First-principles data

At the DFT-PBEsol level, the band of the O-H stretch of weakly hydrogen-bonded OH bonded to two Zn (the higher in wavenumber of 2 such; one mode per cell) at the reacting site before the step O-MoO2Cl* + H2O → O-MoO2(OH)* + HCl (earlier: MoO2Cl2 binds at O-H and loses Cl as HCl) on amorphous InGaZnO4 with 6.9 OH per nm² (1.2 nm² cell) (remark: one small patch, and a learned potential made the glass) shows a bond length averaged over the stretching bonds of 0.977 angstrom.
At the DFT-PBEsol level, the band of the C-C stretch of CH bonded to two C and two Mo (mixed with the bend of CH bonded to two C and three Mo; bend of CH bonded to two C and two Mo; one mode per cell) at the reacting site after the step Pt(MeCp)Me3 → Pt(MeCp)Me2* + Me* on clean Mo(110) (1.1 nm² per periodic cell) (remark: other bonds also changed, which the equation doesn't show; the product may have lower forms) shows a bond length averaged over the stretching bonds of 1.529 angstrom.
At the DFT-PBEsol level, the band of the Si-C stretch of CH bonded to two C and Si (mixed with the motion of the slab's own bonds; one mode per cell) at the reacting site after the step Si-H* + CoCp2 → Si-C5H5* + CoH(C5H5) on Si(100)-(2×1), with one H on each dimer atom (1.2 nm² cell) (remark: the product may have lower forms) shows a bond length averaged over the stretching bonds of 1.936 angstrom.
At the DFT-PBEsol level, the band of the O-H stretch of hydrogen-bonded OH bonded to Si (the higher in wavenumber of 2 such; one mode per cell) at the reacting site after the step O-H* + SiMe3(NMe2) → O-SiMe3* + HNMe2 on (0001) surface of α-quartz SiO2 bearing 9.7 geminal silanols per nm² (1.4 nm² per periodic cell) (remark: the product may have lower forms) shows a bond length averaged over the stretching bonds of 0.995 angstrom.
According to rev-vdW-DF2, the band of the Si-N stretch of NH2 bonded to Si (3 modes per cell) at the reacting site before the step N-H* + Ru(EtCp)(dmpd) → N-Ru(EtCp)* + Hdmpd (dmpd = 2,4-dimethylpentadienyl) on β-Si3N4(0001) with NH2 and NH coverages of 6.0 and 6.0 nm⁻² (1.5 nm² per periodic cell) has a bond length averaged over the stretching bonds of 1.741 angstrom.
At the rev-vdW-DF2 level, the band of the O-H stretch of hydrogen-bonded OH bonded to three Hf (one mode per cell) at the reacting site after the step N-H* + HfCl4 → N-HfCl3* + HCl on aminated m-HfO2(001) carrying 3.8 μ2-NH2 and 3.8 μ2-OH per nm² (1.1 nm² per periodic cell) (remark: the product may have lower forms) shows a bond length averaged over the stretching bonds of 0.989 angstrom.
At the DFT-PBEsol level, the band of the O-H stretch of weakly hydrogen-bonded OH bonded to two Al (3 modes per cell) at the reacting site after the step O-H* + HfI4 → O-HfI3* + HI on hydroxylated α-Al2O3(0001), with 15.3 bridging OH per nm² (1.4 nm² cell) (remark: the product may have lower forms) shows a bond length averaged over the stretching bonds of 0.975 angstrom.
According to r²SCAN+rVV10, the band of the C-H stretch of CH bonded to two C and two W (mixed with the C-H stretch of CH bonded to two C and W; 2 modes per cell) at the reacting site after the step RuCp2 → Ru(C5H5)* + C5H5* on clean W(110) (1.1 nm² per periodic cell) (remark: the product may have lower forms) has a bond length averaged over the stretching bonds of 1.084 angstrom and a Cartesian harmonic force constant k coupling the two atoms along their bond of 32.7 eV/Å².
At the r²SCAN+rVV10 level, the band of the Ir-C stretch of CH2 bonded to C and Ir (2 modes per cell) at the reacting site after the step ZnEt* → Zn* + Et* (earlier: ZnEt2 dissociates at its bond to Et) on clean Ir(111) (1.0 nm² per periodic cell) (remark: the product may have lower forms) shows a bond length averaged over the stretching bonds of 2.130 angstrom.